First-principles data

## RuSi (space group Pm-3m), interstitial I, I takes a site of Si and pushes that atom out, under 1 bar of I2, if no compound forms
PBEsol on rescaled r²SCAN geometries results
remark: not checked against measurements; the small cell strains the interstitial, raising its energy
common logarithm of the equilibrium I-to-host atom ratio in solid solution at 100 °C: -159.9
common logarithm of the equilibrium I-to-host atom ratio in solid solution at 400 °C: -90.4
common logarithm of the equilibrium I-to-host atom ratio in solid solution at 800 °C: -58.1

## RhAl intermetallic (space group Pm3̄m, cubic), point defect Iᵢ, I2 partial pressure of 1 bar, provided no compound precipitates
PBEsol on rescaled r²SCAN geometries results
remark: not checked against measurements; the small cell strains the interstitial, raising its energy
common logarithm of the equilibrium I-to-host atom ratio in solid solution at 100 °C: -160.5
common logarithm of the equilibrium I-to-host atom ratio in solid solution at 400 °C: -91.0
common logarithm of the equilibrium I-to-host atom ratio in solid solution at 800 °C: -58.7

## Ni₃Al intermetallic (space group Pm3̄m, cubic), point defect Iᵢ, I kicks out one Al and occupies its site, HI and H₂ partial pressures of 1 bar each, neglecting compound formation
PBEsol on rescaled r²SCAN geometries results
remark: not checked against measurements; run without spin, though r2SCAN would give the crystal moments; the lowest interstitial has a host atom off its site, which may take a high barrier to reach; in the undisturbed crystal it would dissolve less, bind to vacancies much more strongly and perhaps move faster; the small cell strains the interstitial, raising its energy
common logarithm of the equilibrium I-to-host atom ratio in solid solution at 100 °C: -84.1
common logarithm of the equilibrium I-to-host atom ratio in solid solution at 400 °C: -48.4
common logarithm of the equilibrium I-to-host atom ratio in solid solution at 800 °C: -31.7